Computed values

Calculations on an O atom (bonded to 3 In; 3.67 Å from the defect) at interstitial H (charge -1; as H on metal; nearest metals Ga at 1.6 Å, In at 2.0 Å, In at 3.1 Å, In at 3.3 Å and In at 3.4 Å) in amorphous oxide with a metal composition of In:Ga:Zn = 4:1:1 with DFT-r2SCAN (remark: such values missed their lab check; a learned potential made the glass; usually not the lowest form at this charge; includes a lasting rearrangement of the glass) yield a quadrupole coupling C_Q of ¹⁷O of 5.10 MHz and a field-gradient asymmetry η of 0.49.